{"formula": "methylated amorphous SiO2 (a model of SiOCH), with 2.8 Si-CH3 and 1.4 OH per nm², carrying the product of O-H* + Mo(NMe2)4 → O-Mo(NMe2)3* + HNMe2", "case": "reaction Mo(NMe2)3* + H2 → MoH(NMe2)2* + HNMe2, 1.45 nm² cell, gas at 10 Pa", "xc": "transition-state theory on ωB97M-V//r2SCAN+rVV10", "remark": "not checked against measurements; one patch of a glass that a learned potential made; the reference surface isn't in its lowest form; the reference surface relaxed to a lower form; the slab may have a lower form", "log10 of the probability of reaction per gas-surface collision at 250 °C": -13.2}
{"formula": "amorphous HfO2 with 6.7 OH per nm²", "case": "reaction O-[C4H12NSi]* + HfCp(OMe)3 → O-Hf(C5H5)(OMe)2* + [C4H12NSi]OMe (HfCp(OMe)3 = (cyclopentadienyl)trimethoxohafnium) at a full inhibitor layer of bis(dimethylamino)dimethylsilane (bound by SiMe2(NMe2)2 + H* → SiC4H12N* + C2H7N; 1.7 per nm²), 1.19 nm² cell, gas at 10 Pa", "xc": "transition-state theory on ωB97M-V//r2SCAN+rVV10", "remark": "not checked against measurements; a higher saddle may lie on the way; no saddle was found; one patch of a glass that a learned potential made; the products lie above the transition state; with estimated vibrations", "log10 of the probability of reaction per gas-surface collision at 250 °C": -8.3}
{"formula": "clean (100) surface of TiN", "case": "reaction [C3H7O]* + MoO2Cl2 → Cl* + [C3H7O]MoO2Cl at a full inhibitor layer of isopropanol (bound by iPrOH → C3H7O* + ½ H2; 5.0 per nm²), 1.78 nm² cell, gas at 10 Pa", "xc": "transition-state theory on rev-vdW-DF2//r2SCAN+rVV10", "remark": "not checked against measurements; from a constrained structure, not a true saddle; the products lie above the transition state; the top may be a constrained point on the way into the layer; with estimated vibrations", "log10 of the probability of reaction per gas-surface collision at 400 °C": -11.0}
{"formula": "amorphous Si3N4 with 4.3 F and 4.3 NH per nm²", "case": "reaction Mo(PhEt)2 → Mo(PhEt)* + PhEt (Mo(PhEt)2 = bis(ethylbenzene)molybdenum), 1.16 nm² cell, gas at 10 Pa", "xc": "transition-state theory on r2SCAN+rVV10", "remark": "this method missed its lab check on sticking probabilities; a lower path may exist; a structure isn't fully relaxed; an upper limit; from a constrained structure, not a true saddle; its edge-sharing tetrahedra may be unusually reactive; one patch of a glass that a learned potential made; the slab has a lower form; with estimated vibrations", "log10 of the probability of reaction per gas-surface collision at 250 °C": -18.2}
{"formula": "bare Mo(110)", "case": "reaction C4H10O3P* + H2 → BuPO3H2 + H* at a full inhibitor layer of butylphosphonic acid (bound by BuPO3H2 → PC4H10O3* + ½ H2; 5.9 per nm²), 1.54 nm² cell, gas at 10 Pa", "xc": "transition-state theory on r2SCAN+rVV10", "remark": "this method missed its lab check on layers' densities and losses; a higher saddle may lie on the way; a lower path may exist; other bonds change too", "log10 of the probability of reaction per gas-surface collision at 250 °C": -12.8}
{"formula": "bare W(110) slab", "case": "reaction Mo(cht)(CO)3 → Mo(cht)(CO)2* + CO* (Mo(cht)(CO)3 = tricarbonyl(cycloheptatriene)molybdenum) at a full inhibitor layer of 3-hexyne (bound by hexyne → C6H9* + ½ H2; 3.4 per nm²), less one molecule per cell,, 1.48 nm² cell, gas at 10 Pa", "xc": "transition-state theory on r2SCAN+rVV10", "remark": "not checked against measurements; from a constrained structure, not a true saddle; the rate leaves out the wait in a deeper state, so may be far too fast; the top may be a constrained point on the way into the layer; with estimated vibrations", "log10 of the probability of reaction per gas-surface collision at 250 °C": -2.8}
{"formula": "bare Ru(0001) slab", "case": "reaction C5H9O2* + H2O → tBuCOOH + OH* at a full inhibitor layer of pivalic acid (bound by tBuCOOH → C5H9O2* + ½ H2; 3.8 per nm²), 1.57 nm² cell, gas at 10 Pa", "xc": "transition-state theory on r2SCAN+rVV10", "remark": "this method missed its lab check on layers' densities and losses; with estimated vibrations", "log10 of the probability of reaction per gas-surface collision at 250 °C": -7.8}